First-principles data

* gaseous La(vinyl)Cl2, name: dichloro(vinyl)lanthanum: ωB97M-V without VV10//ωB97X-D3(BJ) dipole moment μ 4.14 D
* gaseous SiOClBr, name: bromochlorooxosilicon: CCSD(T)//ωB97X-D3(BJ) ionization energy without geometry relaxation 11.16 eV, adiabatic ionization potential 10.60 eV
* SeZn, C replacing Se: DD-RSH-CAM (remark: a further charge may be stable) maximum stable charge state 0.00 e, lowest stable charge state -2 e
* bare Co(0001) surface, ordered monolayer of the phosphonic acid C11H23O3P (R-PO(OH)2 → RPO3H* + ½ H2, R = undec-10-enyl), surface density 3.81 molecules per nm², 1 in each cell: rev-vdW-DF2 (remark: this kind of calculation missed its lab check) monolayer thickness (top atom of the uncoated surface to top atom of the molecules, excluding H) 11.7 Å
* amorphous SiO2 with 4.1 OH per nm², reaction O-H* + Hf(MeCp)2Me2 → O-Hf(MeCp)2Me* + CH4 (Hf(MeCp)2Me2 = dimethylbis(methylcyclopentadienyl)hafnium), 1.45 nm² cell: r2SCAN+rVV10 (remark: not checked against measurements; one patch of a glass that a learned potential made; the slab has a lower form) energy of the adsorbed products relative to the separated reactants -2.73 eV, energy of the separated products relative to the separated reactants -2.56 eV, E$_{des}$ of the gaseous product 0.17 eV
* non-crystalline In–Ga–Zn oxide with [In]:[Ga]:[Zn] = 2:1:2, In atom (neighbours O at 2.14, 2.15, 2.27 and 2.30 Å; nearest metal Zn at 3.29 Å; 2.18 Å from the defect) with the most spin in its sphere at an O vacancy (charge +1; the missing O was bonded to 1 In and 3 Zn; nearest metals In at 2.2 Å, Zn at 2.2 Å, Zn at 2.3 Å, Zn at 2.5 Å and Zn at 3.7 Å): LAK on r2SCAN geometries (remark: not checked against measurements; a learned potential made the glass; it may ionize in a larger cell; the isotropic part lacks core polarization; this form is never the stable one in HSE06) ¹¹⁵In hyperfine tensor average (A$_{xx}$ + A$_{yy}$ + A$_{zz}$)/3 4797 MHz, ¹¹⁵In A-tensor principal value (smallest by absolute value) 4720 MHz, ¹¹⁵In HFCC (intermediate-magnitude principal component) 4726 MHz, ¹¹⁵In hyperfine coupling tensor principal component (largest in magnitude) 4945 MHz
* a-InGaZnO$_{4}$, Zn atom (neighbours O at 2.04, 2.06, 2.14 and 2.25 Å; H at 1.80 Å; nearest metal Zn at 2.74 Å; 1.8 Å from the defect) at an O vacancy holding one H (charge +1; as H on metal; the missing O was bonded to 1 In and 3 Zn; nearest metals Zn at 1.9 Å, Zn at 2.0 Å, In at 2.0 Å, Zn at 2.8 Å and Zn at 3.3 Å): LAK ΔSCF on r2SCAN geometries (remark: not checked against measurements; a learned potential made the glass; includes a lasting rearrangement of the glass; without the cell's charged background, about 0.2 eV higher per unit of positive charge) Zn 2p core-level shift (CLS) from the mean Zn binding energy in the pristine film 0.61 eV
* Y-doped rutile TiO$_{2}$ with 2 Y replacing Ti and 1 O vacancy per 8 formula units, lowest-energy configuration found, (110) film epitaxially strained to MoO$_{2}$, space group C2, ideal rutile axes with a ≤ b, single domain at 0 K and constant strain: LDA (remark: the same calculation in r2SCAN+rVV10 missed its lab check; the rutile cell is partly reconstructed; functionals give different space groups; for one orientation of the dopants; undoped rutile TiO2 comes out much too soft) average static permittivity ⟨ε$_{s}$⟩ 36.0, static dielectric constant ε$_{s}$ normal to the film plane 10.1, ε$_{s}$ along a 41.6, b-axis static dielectric constant 41.6, static relative permittivity along the c axis 24.8
* single Cl adatom on a suspended As monolayer with the buckled hexagonal structure: HSE06 (remark: such sites, shapes and spins missed their lab check) overall spin moment when the charge is +1 0.0 μ_B, nearest-neighbour Cl–As distance in charge state +1 2.17 Å, z(Cl) − z(outer atomic plane), charge state q = +1 1.68 Å, net atomic charge of Cl from Bader analysis, charge state +1 -0.44 e, overall spin moment when the charge is 0 1 μ_B, nearest-neighbour Cl–As distance in charge state 0 2.33 Å
* Ca$_{3}$Pd$_{2}$ in R-3, No. 148, at the r2SCAN equilibrium geometry: r2SCAN with spin–orbit coupling + Boltzmann transport with a constant mean free path (remark: the same calculation in r2SCAN missed its lab check; a component's sign depends on the scattering that is assumed) initial slope dρ_H/dB of the ordinary Hall resistivity for B ∥ a at 295 K (negative if electron-like) 1.44 ×10⁻¹⁰ m³/C, low-field ordinary R$_{H}$ (295 K, H ∥ c) -3.96 ×10⁻¹⁰ m³/C, directional mean of the ordinary Hall coefficient for ω$_{cτ}$ ≪ 1 at 295 K (R$_{H}$ < 0 for electrons) -0.361 ×10⁻¹⁰ m³/C
* vacancy-compensated Nd-doped ZrO$_{2}$ (monoclinic, P21/c) with 6.25% Nd on cation sites and 1.56% vacancies on O sites, unstressed, disorder represented by a single Zr$_{30}$Nd$_{2}$O$_{63}$ quasirandom cell: HSE06 on r2SCAN+rVV10 geometries (remark: not checked against measurements; 4f levels left out) calculated VBM–CBM gap (counting any defect levels) 4.95 eV
* Ge–Si bond oxidation by aqueous H$_{2}$O$_{2}$/HF in the Ge(SiH$_{3}$)(OH)$_{2}$-SiH$_{3}$ cluster model of SiGe, 3 additional explicit water molecules, 1 M preassociated etchant, stepwise oxidation: r2SCAN-D4/SMD//B3LYP-D4 (remark: this method missed its lab check; the change with temperature is unreliable; ωB97M-V's barriers for Ge and SiGe are far above those from measured etch rates) base-10 logarithm of the per-bond Eyring rate in s⁻¹ at 80 °C and a pre-associated etchant concentration of 1 mol L⁻¹ 3.7
* clean W(110) surface, TiCl4 adsorbed, A = 1.13 nm² per cell: rev-vdW-DF2//r2SCAN+rVV10 (remark: this method missed its lab check on desorption) energy of molecular adsorption, with negative values meaning bound -3.39 eV
* dissociation of adsorbed CH$_{3}$C(C)CHC(CH$_{3}$)CH$_{2}$O into adsorbed CH$_{3}$C(C)CHC(CH$_{3}$)CHO and H on Ru(0001): rev-vdW-DF2 (remark: this method missed its lab check) barrier height from the adsorbed reactant to the transition state 0.64 eV
* interstitial B at the (211) twin boundary in θ-CuAl2, 1.36 solutes per nm² of boundary: PBEsol + Landauer transport (remark: the same calculation in r2SCAN missed its lab check on pure metals' clean boundaries; may include another fault beside the boundary; may not be converged) additional specific resistance due to the solute 0.070 fΩ m², AR 0.937 fΩ m², average reflection probability R 48.0 %, Landauer G/A 0.5126 ×10¹⁵ S/m²
* monoclinic As2Se3 in P21/c, Cl on Se's site, on the 4e site with 2 As neighbours at a mean 2.41 Å: HSE06 (remark: this method missed its lab check) maximum stable charge state 1 e, lowest stable charge state -1 e
* the intermediate in the aqueous cleavage of the Si-C bond of Si(OH)3-C≡CH (a cluster model of a low-k film, as made or after a plasma) by water, 3 further explicit waters, in pure water, associative path; at this point: adduct: B3LYP-D4/C-PCM distance between the central Si and the leaving C 1.938 Å
* ordered Hf$_{0.5}$Zr$_{0.5}$O$_{2}$ in Pc, No. 7, La replacing Hf, polar orthorhombic phase, Hf and Zr in alternate (001) planes, charge 0, spin 1/2, about C1 symmetry, nucleus: Zr with 7 O at 2.05 to 2.23 Å, 3.18 Å from the atom with the most spin: r2SCAN on HSE06 geometries (remark: a lower, rearranged state exists; the defect's images may have set the spin's place) C$_{Q}$(⁹¹Zr) 18.0 MHz, Voronoi atomic spin population ρ -0.006 electrons
* non-crystalline In–Ga–Zn oxide with [In]:[Ga]:[Zn] = 2:1:1, O atom (bonded to 1 In, 1 Ga and 1 Zn; 3.05 Å from the defect) at an O vacancy (charge 0; the missing O was bonded to 1 In and 2 Ga; nearest metals Ga at 1.6 Å, Ga at 1.6 Å, In at 2.1 Å, Zn at 3.2 Å and In at 3.2 Å): LAK on r2SCAN geometries (remark: such values missed their lab check; a learned potential made the glass) ¹⁷O quadrupolar coupling constant C_Q 5.34 MHz
* (100)-oriented β-ZrF$_{4}$ surface, reaction Zr(OCH3)2* + F* + CH3OH(g) → Zr(OCH3)3* + HF(g) at a top Zr atom (originally bonded to 6 F), surface area of 1.54 nm² per cell: ωB97M-V//r2SCAN+rVV10 (remark: not checked against measurements; a state may be metastable) reaction energy of the ligand's uptake 0.44 eV
* L12 Al3Sc(111) / one sheet of graphene / L12 Al3Sc(111) junction, listed from the bottom up, matched at 3:16:3 surface cells, strained by up to 0.9%, each crystal's close-packed rows turned from the last one's by 30° then 30°, the two leads aligned, taking the sheet's zigzag rows: r2SCAN+rVV10 (remark: an idealized interface) interlayer spacing (between the lower Al3Sc and the graphene) 3.68 Å, shortest Al-C distance (between the lower Al3Sc and the graphene) 3.70 Å, shortest Sc-C distance (between the lower Al3Sc and the graphene) 3.84 Å
* freestanding (112)-oriented tetragonal HfO$_{2}$ (P42/nmc) thin film with a thickness of 8 cation layers, bare slab, lateral cell dimensions optimized, areas based on the original cut, indices in the 3.6 × 3.6 × 5.2 Å basis: r2SCAN+rVV10 (remark: not checked against measurements) total energy of the corresponding bulk phase relative to the bulk m-phase (P21/c) 127.8 meV per cation
* amorphous In-Zn mixed oxide with a molar In-to-Zn ratio of 1:3, Zn atom (bonded to 4 O; 2.64 Å from the defect) at an O vacancy (charge +2; the missing O was bonded to 4 Zn; nearest metals Zn at 2.4 Å, Zn at 2.5 Å, Zn at 2.6 Å, Zn at 2.6 Å and Zn at 3.3 Å): LAK on r2SCAN geometries (remark: such values missed their lab check; a learned potential made the glass; includes a lasting rearrangement of the glass; the sign means little, as η is near 1) ⁶⁷Zn quadrupolar coupling constant C_Q -22.7 MHz
* the aqueous cleavage of the Si-Si bond of Si(SiH3)F2-SiH3 (a cluster model of silicon) by HF, 3 further explicit waters, etchant at 1 mol/L, associative path: ωB97M-V/C-PCM//B3LYP-D4 (remark: this method missed its lab check) activation free energy at 25 °C (largest rise from the reactants or any earlier minimum) 81.4 kJ/mol, per-bond log10 TST rate (rate in s⁻¹) for 1 M etchant at T = 25 °C -1.5